- Ge2SbTe4 (space group C2/m): r2SCAN a-axis lattice constant 16.19 Å, b lattice parameter 4.099 Å, unit-cell parameter c 7.254 Å, density 5.974 g cm⁻³, nearest-neighbor distance averaged over all atoms 2.922 Å, cell angle beta (conventional cell) 116.1 degrees [lab value: Ge2SbTe4 (NaCl type, metastable, Fm-3m): density 6.23 g/cm³ (film, X-ray reflectometry)]
- HgCd2S2Se(100) slab (space group Cmc2_1), 18.9 Å thick layer: HSE06 theoretical smallest direct gap 1.725 eV
- InGeTe3(010) slab (space group P2_1/m), 4.2 Å thick layer: PET-OMAD-S (machine-learned potential) surface formation energy 0.21 J/m^2
- SnB2TiO6 (space group R-3), vanadium atom occupying a Ti lattice site, 1 of 4 replaced: TM cell spin magnetic moment 1 Bohr magnetons, maximum atom-resolved spin moment 1.042 Bohr magnetons
- Al3Ru4Ge3 (space group Cmmm): SCAN N(E) within ~0.4 eV of EF 0.538 states/eV per atom
- Rh3Nb13 (space group Amm2): HSE12s N(E) within ~0.4 eV of EF 0.663 states/eV per atom
- Zr2SiGeO8 (space group I-4m2): HSE06+BSE ground-state direct-exciton binding energy 0.846 eV, E_opt (first bright exciton) 5.941 eV, refractive index at λ = 589 nm from the Bethe–Salpeter equation 2.069
- Cu4Au5Mg (space group P4/mmm): r2SCAN a-axis lattice constant 3.203 Å, unit-cell parameter c 14.69 Å, density 13.92 g cm⁻³, nearest-neighbor distance averaged over all atoms 2.687 Å, smallest interatomic separation 2.666 Å
- HfZr2MoC4 (space group C2/m), (010) surface, 8.1 Å film: HSE12 (remark: doubtful: it includes the strain energy of another functional's geometry) surface formation energy 3.16 J/m^2
- AuCo2Si4 (space group R-3m), As atom occupying a Si lattice site (AsSi) (10-fold site), 1 of 16 replaced: r2SCAN substitution energy 0.70 eV
- Zr5In3 (space group P63/mcm), neutral Zr vacancy (8-fold site), 32-atom cell: HSE06 N(E) within ~0.4 eV of EF 0.759 states/eV per atom
- Al8Ir2V(001) slab (space group Immm), 16.6 Å thick layer: HSE06 N(E) within ~0.2 eV of EF 0.277 states/eV per atom
- Fe4VSc (space group F-43m), neutral vacancy on the Fe sublattice (v(Fe)), 24-atom host supercell, chemical potentials taken from the elemental phases: r2SCAN+rVV10 (remark: doubtful) ΔEf 2.31 eV
- Al3PtCo2, slab model of the (110) surface, about 8 Å thick, orientation given in the ordered crystal's axes, with ruthenium in place of the outermost aluminum: HSE06 (remark: doubtful) work function Φ 4.87 eV
- Pb3MgS4(11-20) slab (space group R-3m), 10.1 Å thick layer: HISS theoretical smallest direct gap 1.241 eV
- Ta3Si2 (space group P4/mbm): vdW-DF3-opt2 N(E) within ~0.4 eV of EF 0.535 states/eV per atom